Computed values

Calculations on the reaction [C3H7O]* + MoO2Cl2 → Cl* + [C3H7O]MoO2Cl at a full inhibitor layer of isopropanol (bound by iPrOH → C3H7O* + ½ H2; 5.0 per nm²) on TiN (100), bare (slab cell with a surface area of 1.78 nm²) with rev-vdW-DF2//r2SCAN+rVV10 (remark: not checked against measurements; from a constrained structure, not a true saddle; the products lie above the transition state; the top may be a constrained point on the way into the layer) yield an apparent activation energy relative to the separated reactants of 0.46 eV.

Calculations on the reaction N-H* + HfCl4 → N-HfCl3* + HCl at a full inhibitor layer of butanethiol (bound by BuSH + NH2* → C4H9S* + NH3; 3.8 per nm²), less one molecule per cell, on aminated monoclinic HfO2(001), with 3.8 bridging NH2 and 3.8 bridging OH per nm² (1.06 nm² cell) with ωB97M-V//r2SCAN+rVV10 (remark: not checked against measurements; an unconfirmed saddle; the slab has a lower form) yield an apparent activation energy relative to the separated reactants of -0.06 eV, an activation energy from the adsorbed state of 2.32 eV and a transition-state energy difference between the inhibited and uninhibited surfaces (inhibited − uninhibited, each at its best site) of 1.01 eV.